{"formula": "SrAg2Si2", "sg": "I4/mmm, no. 139", "case": "(100) face, 4.4 Å thick film", "xc": "GGA-PBE", "workfunction [eV]": 3.61}
{"formula": "Cd5MgS5Se", "sg": "P31m", "xc": "GGA-PBEsol", "average volume per atom [Å3/atom]": 24.9}
{"formula": "Mg4AsBr3Cl2", "sg": "P31m, no. 157", "case": "Se-for-Br substitution (Se_Br), 1 out of 9", "xc": "LAK", "net spin magnetization integrated over the cell [μ_B]": 1, "maximum atom-resolved spin moment [μ_B]": 0.301}
{"formula": "Al2InGa3P6", "sg": "Cm", "xc": "PET-MAD-S 1.6 (machine-learned potential)", "GH [GPa]": 43.37, "polycrystalline Young's modulus (Hill) [GPa]": 109.1, "highest zone-center phonon frequency of the computed cell [1/cm]": 480.6, "energy of mixing ΔE_mix (reference states: InGaP2 and AlGaP2, both in space group Cm) [meV/atom]": -2.402, "Poisson's ratio νH in the Hill approximation": 0.258, "Vickers hardness (empirical model) [GPa]": 6.548}
{"formula": "2H-SiC", "sg": "P63mc", "case": "neutral C vacancy, 36-atom cell", "xc": "DFT-LDA", "remark": "doubtful", "net spin magnetization integrated over the cell [μ_B]": 0.075}
{"formula": "SiO2", "sg": "I41/amd, no. 141", "case": "(100) face, 3.5 Å thick film", "xc": "BKS (force field)", "surface formation energy [J m⁻²]": 2.69, "experiment": "SiO2 (phase not stated): mean surface energy = 0.287 J/m² (surface free energy in vacuo)"}
{"formula": "Cd4HgTe3Se2", "sg": "Imm2", "xc": "PET-OMat-S+D3(BJ) (machine-learned potential)", "incompressibility [GPa]": 43}
{"formula": "WC-type NbN", "sg": "P-6m2", "case": "(11-20) surface, 4.4 Å film", "xc": "GGA-PBE", "remark": "doubtful: it includes the strain energy of another functional's geometry", "surface formation energy [J m⁻²]": 2.91}
{"formula": "L11 PtAg", "sg": "R-3m, no. 166", "case": "(11-20) face, 8.3 Å thick film", "xc": "GGA-PBE", "workfunction [eV]": 4.42}
{"formula": "perovskite BaZrS3", "sg": "Pnma", "case": "(100) surface, 7.1 Å film", "xc": "HSE06@PBE", "ionisation energy [eV]": 6.66}
{"formula": "Mo2S2SeTe", "sg": "Cm, no. 8", "xc": "GLLB-SC", "remark": "doubtful", "electron band mass [mₑ]": 0.57}
{"formula": "In6PAs3Sb2", "sg": "P3m1", "xc": "PET-OMat-S (machine-learned potential)", "formation energy from the elements [eV per atom]": -0.01}
{"formula": "Ga2NAs", "sg": "R3m, no. 160", "case": "(11-20) face, 7.2 Å thick film", "xc": "GGA-PBEsol", "surface formation energy [J m⁻²]": 0.28}
{"formula": "SnGeSSe", "sg": "Pm", "case": "sheet, 2 layers", "xc": "rVV10", "calculated Eg [eV]": 0.83}
{"formula": "CaF2-type NiSi2", "xc": "MACE-MPA-0 (machine-learned potential)", "formation energy from the elements [eV per atom]": -0.35, "experiment": "formation enthalpy = -85.8 kJ/mol"}
{"formula": "Mn2RuPtP2", "sg": "Pmn21", "case": "(100) surface, 7.3 Å film", "xc": "GGA-PBEsol", "D(E) averaged from about 0.2 eV below to about 0.2 eV above EF [states/eV per atom]": 0.695, "spin polarization P close to the Fermi level [%]": 3.75, "maximum atom-resolved spin moment [μ_B]": 2.994}
{"formula": "FeNi6Sb", "sg": "P4/mmm, no. 123", "case": "neutral Sb on the Fe site (Sb_Fe), periodic cell with 32 atoms", "xc": "MS2", "D(E) averaged from about 0.4 eV below to about 0.4 eV above EF [states/eV per atom]": 0.734, "spin polarization P close to the Fermi level [%]": -45.63, "net spin magnetization integrated over the cell [μ_B]": 19.96, "maximum atom-resolved spin moment [μ_B]": 3.141}
{"formula": "ordered InTe0.5Se0.5", "sg": "R3m, no. 160", "xc": "MACE-MPA-0+D3(BJ) (machine-learned potential)", "incompressibility [GPa]": 22}
{"formula": "BiRuO3", "sg": "R3c, no. 161", "xc": "r²SCAN", "D(E) averaged from about 0.4 eV below to about 0.4 eV above EF [states/eV per atom]": 0.659}
{"formula": "Bi4Sb2Te9", "case": "two-dimensional (2D) nanosheet", "xc": "GGA-PBEsol", "unit-cell parameter a [Å]": 4.297, "lattice constant b [Å]": 22.38, "average nearest-neighbor distance [Å]": 3.030, "height difference Δz between the highest and lowest atoms [Å]": 7.547, "average distance d_avg from Te to the 3 nearest atoms [Å]": 3.070}
{"formula": "rock-salt ZrN", "sg": "Fm-3m", "case": "(110) surface, 13.0 Å film", "xc": "GGA-PBEsol", "workfunction [eV]": 2.98, "experiment": "ZrN (Fm-3m): work function = 3.9 eV"}
{"formula": "Ti3Se4", "sg": "P63/m, no. 176", "case": "neutral vacancy on the Se sublattice (V_Se) (6-fold site), periodic cell with 28 atoms", "xc": "GGA-PBE", "D(E) averaged from about 0.4 eV below to about 0.4 eV above EF [states/eV per atom]": 0.748}
{"formula": "M'-YTaO4", "sg": "P2/c, no. 13", "case": "N-for-O substitution (N_O) (4-fold site), 1 out of 16", "xc": "WC", "net spin magnetization integrated over the cell [μ_B]": 1, "maximum atom-resolved spin moment [μ_B]": 0.524}
{"formula": "Sc5InN6", "sg": "P2/m, no. 10", "case": "S-for-N substitution (S_N) (site 1 of 4), 1 out of 12", "xc": "GGA-PBE", "unit-cell parameter a [Å]": 5.638, "lattice constant b [Å]": 3.263, "length of lattice vector c [Å]": 7.990, "mean dopant-site bond length (CN = 6) [Å]": 2.467, "atomic volume change ΔΩ/Ω0 [%]": 4.319}